DFT results

monoclinic Ag2IF·H2O (space group P2_1, monoclinic)
functional: r2SCAN+rVV10 and r2SCAN
elastic modulus c46: -2.2 GPa

orthorhombic BaSrMgSb2 (space group Cmc2_1, orthorhombic)
functional: r2SCAN+rVV10 and r2SCAN
elastic modulus c11: 78.5 GPa
elastic modulus c12: 28.4 GPa
elastic modulus c13: 23.1 GPa
elastic modulus c22: 61.9 GPa
elastic modulus c23: 22.0 GPa
elastic modulus c33: 35.7 GPa

orthorhombic C3H5CdNO2S (space group P2_12_12_1, orthorhombic)
functional: r2SCAN+rVV10 and r2SCAN
elastic modulus c11: 69.1 GPa
elastic modulus c12: 30.1 GPa
elastic modulus c13: 18.5 GPa
elastic modulus c22: 74.4 GPa
elastic modulus c23: 21.1 GPa
elastic modulus c33: 51.4 GPa

SrBi3Fe3TiO12 (space group R3)
functional: r2SCAN+U and HSE06
elastic modulus c11: 246 GPa
elastic modulus c12: 117 GPa
elastic modulus c13: 51.0 GPa
elastic modulus c33: 166 GPa
elastic modulus c44: 42.2 GPa
elastic modulus c14: -22.0 GPa

rhombohedral Bi2MgMnO6 (space group R3, rhombohedral)
functional: r2SCAN+U and HSE06
elastic modulus c11: 234 GPa
elastic modulus c12: 111 GPa
elastic modulus c13: 51.2 GPa
elastic modulus c33: 169 GPa
elastic modulus c44: 57.1 GPa
elastic modulus c14: 12.2 GPa

SrLaMgTaO6 (space group Pc)
functional: DFT (r2SCAN)
elastic modulus c11: 276 GPa
elastic modulus c12: 93.2 GPa
elastic modulus c13: 112 GPa
elastic modulus c22: 234 GPa
elastic modulus c23: 91.1 GPa
elastic modulus c33: 250 GPa

trigonal BiB2O4(OH) (space group P3_1, trigonal)
functional: DFT (r2SCAN)
elastic modulus c11: 194 GPa
elastic modulus c12: 55.5 GPa
elastic modulus c13: 65.5 GPa
elastic modulus c33: 149 GPa
elastic modulus c44: 40.0 GPa
elastic modulus c14: -0.6 GPa

Na3Ca3AlP4 (space group P63mc)
functional: DFT (r2SCAN)
elastic modulus c11: 80.7 GPa
elastic modulus c12: 31.7 GPa
elastic modulus c13: 21.4 GPa
elastic modulus c33: 94.9 GPa
elastic modulus c44: 24.3 GPa

stannite-type Ag2FeSnS4
functional: r2SCAN and PBEsol+U
elastic modulus c11: 73.0 GPa
elastic modulus c12: 56.4 GPa
elastic modulus c13: 53.1 GPa
elastic modulus c33: 80.4 GPa
elastic modulus c44: 21.1 GPa
elastic modulus c66: 30.3 GPa

orthorhombic BaAu2SnSe4 (space group I222, orthorhombic)
functional: r2SCAN+rVV10 and r2SCAN
elastic modulus c11: 68.2 GPa
elastic modulus c12: 33.3 GPa
elastic modulus c13: 19.4 GPa
elastic modulus c22: 36.8 GPa
elastic modulus c23: 24.1 GPa
elastic modulus c33: 42.3 GPa

tetragonal HfTi2Pt4Sb4 (space group I-42m, tetragonal)
functional: DFT (r2SCAN)
elastic modulus c11: 185 GPa
elastic modulus c12: 107 GPa
elastic modulus c13: 106 GPa
elastic modulus c33: 176 GPa
elastic modulus c44: 58.4 GPa
elastic modulus c66: 68.2 GPa

orthorhombic MgZn2S3 (space group Cmc2_1, orthorhombic)
functional: DFT (r2SCAN)
elastic modulus c44: 26.2 GPa
elastic modulus c55: 24.5 GPa
elastic modulus c66: 27.4 GPa

Cr2ZrO8 (space group Pmn21)
functional: DFT (r2SCAN)
elastic modulus c11: 102 GPa
elastic modulus c12: 19.2 GPa
elastic modulus c13: 28.9 GPa
elastic modulus c22: 22.0 GPa
elastic modulus c23: 28.7 GPa
elastic modulus c33: 55.4 GPa

rhombohedral indium gallium zinc oxide (ZnInGaO4) (space group R3m, rhombohedral)
functional: DFT (r2SCAN)
elastic modulus c11: 267 GPa
elastic modulus c12: 148 GPa
elastic modulus c13: 131 GPa
elastic modulus c33: 274 GPa
elastic modulus c44: 64.7 GPa
elastic modulus c14: -8.7 GPa

BiGaTe (space group Pm)
functional: r2SCAN+rVV10 and r2SCAN
elastic modulus c44: 7.3 GPa
elastic modulus c55: 4.7 GPa
elastic modulus c66: 20.9 GPa
elastic modulus c15: 1.9 GPa
elastic modulus c25: -2.7 GPa
elastic modulus c35: -0.5 GPa

monoclinic LaCOB (Ca4LaO(BO3)3) (space group Cm, monoclinic)
functional: DFT (r2SCAN)
elastic modulus c11: 159 GPa
elastic modulus c12: 69.2 GPa
elastic modulus c13: 84.0 GPa
elastic modulus c22: 165 GPa
elastic modulus c23: 67.2 GPa
elastic modulus c33: 160 GPa